Calculated properties

BaSrAu6Ga4 (P6/mmm, #191) was studied in PBEsol+D3(BJ) (remark: doubtful: it includes the strain energy of another functional's geometry), where its energy of mixing from SrAu3Ga2 and BaAu3Ga2 in the P6/mmm structure equals 1.688 meV/atom.